Computed values

KLi2LaP2 in P-3m1, #164 by LDA (VWN) -> hole mass (harmonic mean over directions) 0.439 m_e
BaIn2Te4 in P4/nbm, #125 by PBEsol -> hole mass (harmonic mean over directions) 0.271 m_e, shear modulus (Hill average) 12.96 GPa, Young's modulus (Hill average) 32.68 GPa, elastic constant C11 36.55 GPa, elastic constant C12 14.01 GPa
Ag3NbO4 in Imm2, #44 by TASK (remark: doubtful) -> hole mass (harmonic mean over directions) 1.566 m_e
BaCa3BiTe2Br in Immm by r2SCAN -> hole mass (harmonic mean over directions) 0.319 m_e, highest zone-centre vibration of the computed cell 166.5 cm⁻¹, energy of mixing from Ba4BiTe2Br and Ca4BiTe2Br in the I4/mmm structure 42.69 meV/atom
SrAg2GeS4 in I222, #23 by optB86b-vdW -> hole mass (harmonic mean over directions) 0.391 m_e
ZrGe2N4 in R3m, #160 by r2SCAN (remark: doubtful) -> hole mass (harmonic mean over directions) 0.545 m_e
Sr2SF2 in I4/mmm, #139 by MGGAC (remark: doubtful) -> hole mass (harmonic mean over directions) 1.157 m_e
HgSc2SeTe3 in P1, #1 by vdW-DF-cx -> hole mass (harmonic mean over directions) 1.451 m_e
Cd5STeSe3 in P1, #1 by r2SCAN -> hole mass (harmonic mean over directions) 0.272 m_e, highest zone-centre vibration of the computed cell 260.4 cm⁻¹, energy of mixing from Cd5STe4 and Cd5SSe4 in the I-4 structure 4.742 meV/atom
In4SOTe4 in Imm2 by r2SCAN+D3(BJ) (remark: doubtful) -> hole mass (harmonic mean over directions) 0.273 m_e
Cs3InP2 in Ibam, #72 by r2SCAN (remark: doubtful) -> hole mass (harmonic mean over directions) 1.470 m_e
NaGaSi in P63/mmc, #194 by r2SCAN -> hole mass (harmonic mean over directions) 0.195 m_e